Simulation summary

When Zr incorporated on the Y sublattice in GaRh2YSi (P4/nmm) (site fraction 1/8) is calculated with HISS, the density of states within about 0.4 eV of the Fermi level is 0.312 states/eV per atom.

We ran optB88-vdW on NbCrN (P4/nmm) and found that its density of states within about 0.4 eV of the Fermi level is 0.397 states/eV per atom.

When a neutral C interstitial defect in BiZr (P4/nmm) (32 atoms/cell) is calculated with optB88-vdW, the density of states within about 0.4 eV of the Fermi level is 0.596 states/eV per atom.

When a neutral Pd vacancy (site 2 of 3) in Cu3Pd5 (Cmmm) (32 atoms/cell) is calculated with DFT (r2SCAN), the density of states within about 0.4 eV of the Fermi level is 0.862 states/eV per atom.